Calculated properties

| formula | system | theory | remark | result |
|---|---|---|---|---|
| (101)-oriented SiO2 in the alpha-cristobalite phase with 4.9 surface F atoms per nm² | etch step (*O)SiF3 + HF(g) + NH3(g) → *OH + NH3(g) + SiF4(g) (HF breaking the last Si-O back bond, with NH3 as the proton's relay; once the site has reacted with 2 HF), in-plane cell area of 1.63 nm² | transition-state theory on rev-vdW-DF2//r2SCAN+rVV10 | r2SCAN+rVV10 missed its lab check on barriers; a barrierless path may exist; a higher saddle may lie on the way; the products lie above the transition state; the saddle covers only a later part of the step | log10 of the rate constant of crossing the barrier in s⁻¹ (from the start of the path, 25 °C) 6.6; log10 of the rate constant of crossing the barrier in s⁻¹ (from the start of the path, 250 °C) 9.3; log10 of the rate constant of crossing the barrier in s⁻¹ (from the start of the path, 600 °C) 10.8 |
| otherwise H-covered Ge(001)-2×1 | reaction BCl2* + H* → BCl* + HCl(g) (elimination from an adsorbed fragment; the group's Cl leaves with the other site's H, and its B atom bonds to that site) at the two atoms of one dimer (Ge-BCl2 and Ge-H), 2.56 nm² cell | transition-state theory on rev-vdW-DF2//r2SCAN+rVV10 | not checked against measurements | log10 of the rate constant of crossing the barrier in s⁻¹ (300 °C) -5.4; log10 of the rate constant of crossing the barrier in s⁻¹ (400 °C) -2.5; log10 of the rate constant of crossing the barrier in s⁻¹ (500 °C) -0.4 |
| β-Si3N4(0001) with a mixed termination of 6.0 NH2 nm⁻² and 6.0 NH nm⁻² | etch step (*N)2(*NH)Si(SH) + HF(g) + H2O(g) → (*N)2(*NH)SiF + H2O(g) + H2S(g) (HF replacing SH, with H2O as the proton's relay), in-plane cell area of 1.50 nm² | transition-state theory on HSE06-D3(BJ)//r2SCAN+rVV10 with a ωB97M-V cluster correction | r2SCAN+rVV10 missed its lab check on barriers; a barrierless path may exist; a higher saddle may lie on the way | log10 of the rate constant of crossing the barrier in s⁻¹ (from the adsorbed state, 25 °C) -21.7; log10 of the rate constant of crossing the barrier in s⁻¹ (from the adsorbed state, 250 °C) -6.7; log10 of the rate constant of crossing the barrier in s⁻¹ (from the adsorbed state, 600 °C) 1.3 |
| Si0.5Ge0.5(100)-(2×1) slab with every dimer atom bonded to a single Cl | etch step (*Ge)GeCl3 + *Ge-Cl → *Ge + *Ge + GeCl4(g) (GeCl4 leaving, with a neighbour's Cl; once the site has reacted with 2 Cl2), Ge site starting with three Ge–Cl bonds (2.17, 2.17, 2.18 Å) and one Ge–Ge bond (2.57 Å), 1.22 nm² periodic cell | transition-state theory on HSE06-D3(BJ)//r2SCAN+rVV10 | r2SCAN+rVV10 missed its lab check on barriers; a lower path may exist; includes the strain of a crowded layer; one random arrangement of the alloy | log10 of the rate constant of crossing the barrier in s⁻¹ (from an intermediate, 25 °C) 1.5; log10 of the rate constant of crossing the barrier in s⁻¹ (from an intermediate, 250 °C) 6.3; log10 of the rate constant of crossing the barrier in s⁻¹ (from an intermediate, 600 °C) 8.9 |
| clean Pt(111) | reaction C5H5* → C5H4* + H* (ligand's decomposition on a metal; following CpH → C5H5* + H), surface supercell of 1.07 nm² | transition-state theory on RPBE//r2SCAN+rVV10 | its electronic state is in doubt | log10 of the rate constant of crossing the barrier in s⁻¹ (100 °C) -2.3; log10 of the rate constant of crossing the barrier in s⁻¹ (200 °C) 1.2; log10 of the rate constant of crossing the barrier in s⁻¹ (300 °C) 3.5; log10 of the rate constant of crossing the barrier in s⁻¹ (400 °C) 5.1 |
| (001)-(2×1) surface of Si, clean away from the reaction site | reaction Al(CH3)2* → AlCH3* + CH3* (decomposition of an adsorbed fragment; the group's CH3 moves to a surface Si atom that is three or more bonds from its site, and its Al atom bonds to a surface Si atom that is two bonds from its site) at the two atoms of one dimer (Si-Al(CH3)2 and Si-CH3), surface supercell of 2.36 nm² | transition-state theory on r2SCAN+rVV10 | this method missed its lab check on barriers; a state with two lone dangling bonds may have a lower, spin-polarized form; the reference surface relaxed to a lower form | log10 of the rate constant of crossing the barrier in s⁻¹ (400 °C) 10.6; log10 of the rate constant of crossing the barrier in s⁻¹ (600 °C) 10.9; log10 of the rate constant of crossing the barrier in s⁻¹ (800 °C) 11.1; log10 of the rate constant of crossing the barrier in s⁻¹ (1000 °C) 11.3 |